DFT results

At the HSE06+D3(BJ) level, an O dangling bond (back-bonded to two Hf atoms) with added H near the amorphous HfO2/monolayer MoS2 interface (depth in a-HfO2 = 1.2 Å, relative to interface 2) (remark: one site in one model; a lower structure may be missing; not checked against measurements) shows a binding energy (positive if bound) relative to a free H atom (charge 0 before and after) of 5.10 eV, a binding energy (positive if bound) relative to a free H atom (Fermi level at mid-gap of monolayer MoS2) of 4.29 eV and a binding energy (positive if bound) relative to a free H atom (Fermi level at the CBM of monolayer MoS2) of 3.23 eV.
According to DFT-PBEsol, zirconium dioxide (ZrO2) [P2_1/c] (tensile loading ∥ [100], lateral and shear stresses relaxed, baddeleyite structure, a < b < c, monoclinic angle β = 99°) has a true tensile stress (at 1% tensile strain) of 2.06 GPa, a true tensile stress (at 2.5% tensile strain) of 5.38 GPa, a true tensile stress (at 5% tensile strain) of 11.0 GPa, a true tensile stress (at 7.5% tensile strain) of 16.5 GPa, a true tensile stress (at 10% tensile strain) of 21.4 GPa and a true tensile stress (at 12.5% tensile strain) of 25.5 GPa.
According to r2SCAN+rVV10, a hexagonal wurtzite Al0.67Sc0.33N(0001) slab between the Ti-terminated (111) surfaces of two TiN electrodes shorted together (8 cation planes thick, ordered alloy with zigzag chains of the rarer cation, rock-salt TiN strained to fit the film, single domain, with Si in place of all the outermost cations at its top interface, polarized away from the top interface, planes counted from the interface that the polarization points away from) (remark: not checked against measurements; the electrode is strained by up to 5.6%; an interface reacted) has a density of states at the Fermi level in cation plane 1 of 0.027 per eV per cation, a density of states at the Fermi level in cation plane 2 of 0.017 per eV per cation, a density of states at the Fermi level in cation plane 3 of 0.0040 per eV per cation, a density of states at the Fermi level in cation plane 4 of 0.00074 per eV per cation, a density of states at the Fermi level in cation plane 5 of 0.00023 per eV per cation and a density of states at the Fermi level in cation plane 6 of 0.00071 per eV per cation.
According to rev-vdW-DF2, the band of the O-H stretch of OH bonded to Hf (one mode per cell) at the reacting site before the step O-H* + GaEt3 → O-GaEt2* + C2H6 on hydroxylated monoclinic HfO2(-111), with 2.3 terminal OH and 2.3 bridging OH per nm² (1.3 nm² cell) (remark: such values missed their lab check in r2SCAN+rVV10) has a harmonic wavenumber of 3684 cm-1.
At the PBEsol ΔSCF on r2SCAN+rVV10 geometries level, a Co atom (in C11H10Co2O5; bonded to 4 C and Co, and to 2 W of the surface) of the adsorbed product of the step CCTBA → CO* + C11H10Co2O5* (CCTBA dissociates at its Co-C bond) on bare W(110) (coverage 0.88 per nm²) (remark: not checked against measurements; the product may have lower forms; less sure for a transition metal in a compound) shows a core-level Co 2p3/2 binding-energy shift (relative to Co bonded to 5 C and Co in gaseous CCTBA, after adding the adsorbate-free surface's work function) of -2.99 eV.
At the BEEF-vdW on rev-vdW-DF2 geometries level, an ordered monolayer of the thiol C4H10S (R-SH → RS* + ½ H2, R = butyl) on bare (110)-oriented copper surface (2-molecule cell, 4.46 molecules/nm²) (remark: not checked against measurements) shows a work function of the uncoated surface of 4.65 eV.
According to LAK on r2SCAN geometries, an O atom (bonded to 3 In and 1 Zn; 2.80 Å from the defect) at an O vacancy holding one H (charge -1; as H on metal; the missing O was bonded to 3 In and 1 Zn; nearest metals In at 2.0 Å, In at 2.0 Å, Zn at 2.3 Å, In at 2.5 Å and In at 3.7 Å) in a-InGaZnO (In:Ga:Zn = 5:1:3) (remark: such values missed their lab check; a learned potential made the glass; it may ionize in a larger cell; metals trap two of the electrons, and in HSE06 such forms are almost never as stable as charge +1) has a quadrupole coupling C_Q of ¹⁷O of 2.80 MHz.
At the PBEsol on HSE06 geometries level, Ca_Al-Hf_Al in alpha-aluminum oxide (charge +2, spin 1, about C1 symmetry, nucleus: Al with 6 O at 1.79 to 2.20 Å, 2.2 Å from the atom with the most spin) (remark: the isotropic part lacks core polarization) shows an isotropic ²⁷Al hyperfine coupling a of -6.74 MHz and an axial ²⁷Al hyperfine coupling b (A∥ = a + 2b) of 0.07 MHz.